Calculations on one antimony atom on an unsupported 1T-PtSe2 monolayer with two selenium vacancies, one on each side, at the closest possible distance (adsorption site, 46-atom periodic sheet) with r²SCAN+rVV10 yield a HOMO energy referenced to vacuum at the atom-bearing face of -5.61 eV and an E_LUMO − E_vac (atom side) of -5.32 eV.

With LAK with a full core hole on r²SCAN geometries, we obtain for an O atom (neighbours Zn at 1.93 Å (which has 4 O), Zn at 1.95 Å (4 O), In at 2.14 Å (6 O), Ga at 2.16 Å (5 O); 3.12 Å from the defect) at an O vacancy (charge 0; the missing O was bonded to 1 Ga and 2 Zn; nearest metals Ga at 1.6 Å, Zn at 1.6 Å, Zn at 2.8 Å, Zn at 3.0 Å and Zn at 3.3 Å) in amorphous phase of In-Ga-Zn-O with 2:1:1 cation stoichiometry (spectral broadening 1 eV, measured ZnO peak used as the energy calibration standard) (remark: such values missed their lab check; a learned potential made the glass) an O K-edge onset energy (σ = 0.25 Mb) of 532.01 eV, an O K-edge absorption centroid position in the 528–548 eV window of 538.51 eV, an energy position of peak 1 of 5 in the O K-edge X-ray absorption near-edge structure of 533.3 eV, an O K-edge XAS peak position (peak 2 of 5) of 535.1 eV, an O K-edge absorption peak energy (3rd of 5 peaks) of 537.9 eV and an O K-edge XAS peak position (4th of 5 peaks) of 539.5 eV.

Calculations on an In atom (bonded to 5 O; to 6 O without the defect; 2.09 Å from the defect) at an O vacancy holding one H (charge +1; as H on metal; the missing O was bonded to 2 In and 1 Ga; nearest metals Ga at 1.9 Å, In at 2.1 Å, In at 2.5 Å, Ga at 3.5 Å and In at 3.5 Å) in a-InGaZnO4 (cooling rate 270 K/ps) with r2SCAN meta-GGA (remark: not checked against measurements; a learned potential made the glass; without the cell's charged background, about 0.2 eV higher per unit of positive charge; with the core hole its sign may differ) yield an initial-state In 1s binding energy relative to the average for indium in the defect-free film of 0.54 eV and an initial-state In 1s core-level binding energy shift relative to the same atom in the defect-free structure of 0.52 eV.

Calculations on near-interfacial V_O in an amorphous Al2O3/SiO2 bilayer, both layers amorphous (site with 1 Al and 1 Si neighbors in amorphous SiO2, 1.4 Å away from interface 2) with TASK (remark: one site in one model; not converged with the cell's size; the same calculation in HSE06 missed its lab check) yield an effective electron correlation energy, U_eff, of the defect in charge state +1 of -0.51 eV.